Calculated properties

[r2SCAN-D4/SMD//B3LYP-D4] H3O⁺-promoted acid hydrolysis of the B–O bond of the B(OH)2–OSi(OH)3 cluster in water (model of borosilicate glass), no further explicit waters, etchant at 1 mol/L, associative path (remark: this method missed its lab check; with so few waters the separated reactants lie too high, so the etchant seems too reactive): free energy of activation ΔG_act (25 °C, max. rise from reactants or any prior minimum) = 83.5 kJ/mol, log10 of the per-bond transition state theory rate in s⁻¹ at 25 °C in 1 M etchant = -1.8
[PBE0-D3(BJ)/SMD//B3LYP-D4] aqueous oxidation of the Ge-Si bond of Ge(SiH3)(OH)2-SiH3 (a cluster model of SiGe) by peracetic acid with HF, 3 extra explicit H2O, preassociated etchant at 1 mol/L, multistep oxidation (remark: this method missed its lab check; ωB97M-V's barriers for Ge and SiGe are far above those from measured etch rates): free energy of activation ΔG_act (25 °C, max. rise from reactants or any prior minimum) = 76.1 kJ/mol, log10(k_Eyring/s⁻¹) per bond at 25 °C with 1 mol/L pre-associated etchant = -0.5
[PBE0-D3(BJ)/SMD//B3LYP-D4] the aqueous oxidation of the Si-H bond of Si(OSiH3)3-H (a cluster model of silicon's native oxide) by peracetic acid, 3 further explicit waters, etchant at 1 mol/L, multistep oxidation (remark: this method missed its lab check): free energy of activation ΔG_act (25 °C, max. rise from reactants or any prior minimum) = 96.0 kJ/mol, log10 of the per-bond transition state theory rate in s⁻¹ at 25 °C in 1 M etchant = -4.0
[r2SCAN-D4/SMD//B3LYP-D4] Si–Si scission by aqueous N(CH3)4⁺/OH⁻ in Si(SiH3)2(OH)-SiH3 (Si cluster model), 3 additional explicit water molecules, 1 M preassociated etchant, associative pathway (remark: this method missed its lab check): free energy of activation ΔG_act (25 °C, max. rise from reactants or any prior minimum) = 54.2 kJ/mol, log10(k_Eyring/s⁻¹) per bond at 25 °C with 1 mol/L pre-associated etchant = 3.3